Computed values

1. W₃Ge₂Si₄ in Fmm2, No. 42, neutral W vacancy (V_W) (next to 4 Ge and 6 Si), relative to the pure elements, supercell of 27 atoms: GGA-PBE formation energy 2.31 eV
2. ScGe₂SbTe₅ in P3m1, No. 156, neutral antisite Sc on the Sb sublattice (Sc_Sb), relative to the pure elements, supercell of 36 atoms: DFT-LDA (remark: doubtful: it includes the strain energy of another functional's geometry) formation energy -2.48 eV